Simulation summary

compound & symmetry & case & method & result \\
\hline
BiSF & P4/nmm, No. 129 & - & PET-OMAD-S+D3(BJ) (machine-learned potential) & modulus of rigidity (Hill average) 40.02 GPa; Young's modulus E in the Hill approximation 106.7 GPa; second-order elastic constant C11 154.7 GPa; second-order elastic constant C12 83.74 GPa; second-order elastic constant C13 78.03 GPa; second-order elastic constant C33 171.1 GPa \\
Mn4P3 & C2/m, No. 12 & - & SOGGA & N(E) within ~0.4 eV of E_F 0.835 states/eV per atom; DOS spin polarization near E_F -9.81 %; largest on-site spin moment 2.692 μ_B \\
Fe3RhSi4 & R3, No. 146 & - & DFT-PBEsol & polycrystalline transverse sound velocity 4.016 km s⁻¹; Debye temperature derived from elastic moduli 593.9 K \\
HfSc2Zn3 & P4/mmm, No. 123 & - & DFT-PBEsol & N(E) within ~0.2 eV of E_F 0.907 states/eV per atom; modulus of rigidity (Hill average) 45.98 GPa; Young's modulus E in the Hill approximation 118.9 GPa; second-order elastic constant C11 122.8 GPa; second-order elastic constant C12 83.06 GPa; second-order elastic constant C13 81.67 GPa \\
Au3BiO6 & Cmmm, No. 65 & cell parameters taken from Cu3BiO6 & DFT-HSE06 & N(E) within ~0.2 eV of E_F 0.244 states/eV per atom \\
V7Ru & I4/mmm, No. 139 & -4.5% uniaxial deformation along [001] & DFT-r2SCAN & average volume per atom 13 Å^3/atom \\
MnCoZn2 & I4/mmm & - & DFT-PBEsol & polycrystalline Poisson's ratio ν (Hill average) 0.332 \\
Ti5Mo4 & P-3m1 & - & DFT-r2SCAN & ρ 7.151 g/cm^3; mean nearest-neighbour distance 2.527 Å; lattice constant a 4.586 Å; c lattice constant 7.943 Å; Ti-site bond distance averaged over the first neighbor shell 2.926 Å \\